Simulation summary

Within MACE-MPA-0 (machine-learned potential), HfVS4 (space group Pc) is found to have a formation energy of -1.0 eV per atom.

tetragonal Fe3MnNi2 (space group P4/mmm, No. 123) was studied in LAK (remark: doubtful: it includes the strain energy of another functional's geometry), where its formation energy equals 0.2 eV per atom.

Within DFT-PBE, a two-dimensional (2D) nanosheet of As2S3 is found to have a formation energy of -0.1 eV per atom.

Within WC, KCuMnS2 (space group I-4m2) (remark: doubtful: it includes the strain energy of another functional's geometry) is found to have a formation energy of -0.8 eV per atom.

rhombohedral Cl6Cs2InLi (space group R-3m, No. 166) was studied in vdW-DF, where its formation energy equals -2.0 eV per atom.

monoclinic Ge2Si2TaTi (space group C2, No. 5) was studied in WC (remark: doubtful: it includes the strain energy of another functional's geometry), where its formation energy equals -0.5 eV per atom.

monoclinic ordered HfSnS1.5Se2.5 (space group Cm, No. 8) was studied in PBE+D3(BJ), where its formation energy equals -0.9 eV per atom.

trigonal C4Si3Ti (space group P3m1, No. 156) was studied in PET-MAD-S 1.6 (machine-learned potential), where its formation energy equals -0.3 eV per atom.

Within r²SCAN+SOC, monoclinic PtSe4Sn (space group P2/m, No. 10) (remark: doubtful: it includes the strain energy of another functional's geometry) is found to have a formation energy of -0.4 eV per atom.

Within rev-vdW-DF2, a sheet of Pb4TeSe3 is found to have a formation energy of -0.4 eV per atom.

monoclinic ordered In0.5Ga0.5AlO3 (space group Cm, No. 8) was studied in MACE-MPA-0 (machine-learned potential), where its formation energy equals -2.5 eV per atom.

hexagonal N2NbV (space group P-6, No. 174) was studied in DFT-PBE (remark: doubtful: it includes the strain energy of another functional's geometry), where its formation energy equals -1.1 eV per atom.

Within DFT-PBE, Ru2GaBi (space group P21) (remark: doubtful: it includes the strain energy of another functional's geometry) is found to have a formation energy of 0.3 eV per atom.

Within DFT (LDA), a two-dimensional (2D) nanosheet of tetragonal ClFe2P (space group P4mm, No. 99) (1L nanosheet) (remark: doubtful: it includes the strain energy of another functional's geometry) is found to have a formation energy of -0.2 eV per atom.

Within optB86b-vdW, a sheet of TiSnS4 (space group C2/m) (1 layer) (remark: doubtful: it includes the strain energy of another functional's geometry) is found to have a formation energy of -0.9 eV per atom.

Nb5CN4 (space group I4/m) was studied in SevenNet-0 (machine-learned potential), where its formation energy equals -0.9 eV per atom.

Within DFT-PBE, orthorhombic Si6Ta2Ti (space group C222, No. 21) is found to have a formation energy of -0.5 eV per atom.

monoclinic Al4As2Ga2PSb3 (space group Pm, No. 6) was studied in PBE+D3(BJ), where its formation energy equals -0.2 eV per atom.

monoclinic ordered BiSb0.5As1.5 (space group Cm, No. 8) was studied in SevenNet-l3i5 (machine-learned potential), where its formation energy equals 0.0 eV per atom.

trigonal As3Ga2In4P3 (space group P3m1, No. 156) was studied in BLYP+D3(BJ), where its formation energy equals -0.3 eV per atom.

monoclinic Al2Ga4N3P3 (space group Pm, No. 6) was studied in PET-MAD-S 1.6 (machine-learned potential), where its formation energy equals -0.6 eV per atom.

CoAl2 (space group P-3m1) was studied in DFT (LDA) (remark: doubtful: it includes the strain energy of another functional's geometry), where its formation energy equals -0.2 eV per atom.

Within PET-OMAD-S (machine-learned potential), AlN (space group F-43m) is found to have a formation energy of -1.5 eV per atom. When AlN (wurtzite, P63mc) is measured, the formation enthalpy is -318.4 kJ/mol, or -1.65 eV/atom (300 K).

Within vdW-DF-cx, trigonal Cr2SiTe6 (space group P-3m1, No. 164) (remark: doubtful: it includes the strain energy of another functional's geometry) is found to have a formation energy of -0.1 eV per atom.

Within MACE-MPA-0 (machine-learned potential), trigonal Fe2Mn (space group P-3m1, No. 164) (remark: not the ground state) is found to have a formation energy of 0.1 eV per atom.

Within MACE-MPA-0 (machine-learned potential), monoclinic Ag2Fe3NiPt6 (space group C2/m, No. 12) is found to have a formation energy of -0.1 eV per atom.

orthorhombic AuNi2Sn (space group Cmcm, No. 63) was studied in PET-OMat-S (machine-learned potential), where its formation energy equals -0.1 eV per atom.

Within DFT-PBEsol, rhombohedral ordered Ge0.5Sn0.5TiO4 (space group R3m, No. 160) is found to have a formation energy of -2.3 eV per atom.

GeO2 (space group P6322) was studied in WC (remark: doubtful: it includes the strain energy of another functional's geometry), where its formation energy equals -1.6 eV per atom. Experimentally, GeO2 (phase not stated) has a formation enthalpy of -538 kJ/mol (298 K).

Within DFT-r2SCAN, monoclinic ordered Cs2Zn0.5Hg0.5Cl4 (space group Pm, No. 6) (remark: doubtful: it includes the strain energy of another functional's geometry) is found to have a formation energy of -1.8 eV per atom.

Within optB86b-vdW, a sheet of TiSnSSe3 (space group Cm) (1 layer) is found to have a formation energy of -0.7 eV per atom.

Within DFT-r2SCAN, rhombohedral BiNaO3 (space group R-3c, No. 167) is found to have a formation energy of -1.2 eV per atom.